| Formula | Symmetry | Case | Method | Result | experimental value |
|---|---|---|---|---|---|
| Cu6 Ge1 | R-3m | (21-37) surface plane | r2SCAN | work function φ 4.66 eV | - |
| In4 O12 Sn3 | P-1 | - | a calculation of effective masses (r²SCAN on HSE06's structure, without spin-orbit coupling) | splitting between the top two valence bands at the VBM 0.09 eV | - |
| Hf3 P4 Sc1 | Pm-3m | compare: mixture | LDA | V_LDA 17.08 Å3/atom; LDA formation energy -1.422 eV atom⁻¹ | - |
| K6 Mo2 O9 | Fm-3m | - | r2SCAN | theoretical density 2.71 g/cm^3; formation energy ΔEcp relative to the most competing phases 46 meV atom⁻¹; energy of cohesion 4.56 eV atom⁻¹ | - |
| strontium dioxide | I4/mmm | (001) surface plane | r2SCAN | valence band maximum below the vacuum level 5.07 eV | - |
| silver tantalate | R-3 | - | r²SCAN, for its lowest face | surface formation energy per unit area 0.41 J m-2; ionization potential of the surface 5.56 eV | - |
| Li2Pd2In | R-3m | (0001) surface | RPBE | non-dissociative CO2 adsorption energy with the RPBE functional -0.88 eV | - |
| Cu2 Ge3 Sr3 | Cmcm | (021) surface plane | r2SCAN | specific surface energy 0.84 J m-2 | - |
| H1 Li23 N8 | P3m1 | - | HSE06 | theoretical density 1.68 g/cm^3; formation energy ΔEcp relative to the most competing phases 12 meV atom⁻¹ | - |
| As4 Ga2 Mg1 Si1 | I-42m | (110) surface plane | r2SCAN | specific surface energy 0.72 J m-2 | - |
| Al1 In1 P2 | I-42d | - | HSE06+D3 | cell volume per atom 22.1 Å3/atom | - |
| As4 O12 Pb1 | R-3 | - | r2SCAN | cell volume per atom 13.8 Å3/atom | - |
| Ca1 Mn1 O4 | I41/amd | - | r²SCAN+U | magnetic moment 0.17 Bohr magnetons per atom | - |
| Au1 F30 Li1 Si4 Zn4 | P1 | (01-3) surface plane | HSE06, as a correction to r²SCAN+rVV10 | ionisation potential at the HSE06 level 11.56 eV; electron affinity χ of the lowest-energy surface calculated with HSE06 7.98 eV | - |
| Hf3 N2 Sn2 | P-3m1 | - | r2SCAN | cell volume per atom 16.6 Å3/atom | - |
| N3 O2 P2 Sc1 | P21/c | (100) surface plane | r2SCAN | valence band maximum below the vacuum level 4.60 eV | - |
| B2 H1 Mo1 Se1 Ti4 | I4/mcm | face: (0 0 1) | PBEsol, with faces that a learned potential relaxed and DFT didn't | E_form of a 5 nm particle from MLFF-relaxed slabs not re-relaxed in DFT -0.655 eV atom⁻¹ | - |
| thallium iodate | R3m | - | r2SCAN | theoretical density 6.79 g/cm^3; formation energy ΔEcp relative to the most competing phases -8 meV atom⁻¹; energy of cohesion 2.93 eV atom⁻¹ | density = 6.8 g/cm³ (trigonal) |
| In1 Li1 N4 Sn2 | I-42m | - | HSE06 | calculated min. direct gap 1.46 eV; calculated band gap in the presence of spin-orbit coupling 1.46 eV; theoretical density 6.08 g/cm^3; formation energy ΔEcp relative to the most competing phases 130 meV atom⁻¹ | - |
| Cl4 Ga4 Hg1 S16 Zn11 | P-4 | (001) surface plane | HSE06, as a correction to r²SCAN+rVV10 | HSE06 E_vac − E_VBM at the most stable surface 8.76 eV; electron affinity χ calculated with HSE06 6.02 eV | - |
| F1 Li2 Na1 S1 | P63/mmc | (10-10) surface plane | r²SCAN+rVV10 | ionization energy (IE) calculated with a semilocal XC functional 4.66 eV; χ (semilocal DFT) 0.92 eV | - |
| Ba2 Ni1 Pt2 | P-3m1 | - | r2SCAN | theoretical density 7.51 g/cm^3; formation energy ΔEcp relative to the most competing phases 219 meV atom⁻¹; energy of cohesion 4.51 eV atom⁻¹; electronic DOS g(EF) 0.63 per eV per atom | - |
| In4 N3 | P-4m2 | - | r²SCAN+rVV10 | cell volume per atom 17.0 Å3/atom | - |
| Ca1 Cd1 Co6 F16 | I422 | - | r²SCAN+U | largest local moment 2.72 μB; spontaneous magnetization 0.26 T; magnetic energy difference ΔE = E_other − EFM (lowest-energy other order) -9 meV per magnetic atom | - |
| C1 Ru2 Si1 W3 | Fd-3m | (111) surface plane | r2SCAN | specific surface energy 2.62 J m-2 | - |
| VCu | P4/nmm | (100) surface | r2SCAN | specific surface energy 2.14 J m-2 | - |
| Mn2FeNbO6 | R3 | - | r²SCAN+U+rVV10 | formation enthalpy -2.29 eV atom⁻¹ | - |
| Ge1 Ni2 Se1 | Pmma | - | r²SCAN+rVV10 | theoretical density 7.82 g/cm^3; formation energy ΔEcp relative to the most competing phases 109 meV atom⁻¹; energy of cohesion 4.37 eV atom⁻¹; electronic DOS g(EF) 0.47 per eV per atom | - |
| Co18 Cu2 Fe10 Ga13 Nb1 Ni4 | Pm | (001) surface plane | r2SCAN | r2SCAN E_ads(NH3, molecular) -1.31 eV | - |
| Hg1 O12 Si6 | Cmc21 | - | the study of doping limits (r²SCAN, against HSE06's band edges) | n-type doping limit (E_CBM − EF) -0.14 eV | - |
| O3 Rb1 Sb1 | R-3 | start: r²SCAN | G0W0 from r²SCAN | smallest direct quasiparticle gap from G0W0 on top of r2SCAN 5.71 eV; difference between the direct and fundamental band gaps (G0W0 from r2SCAN) 0.25 eV | - |
| Co2 Cr1 Si2 Ti1 | Pmn21 | - | PBEsol | G 115 GPa; Young's modulus of elasticity 290 GPa | - |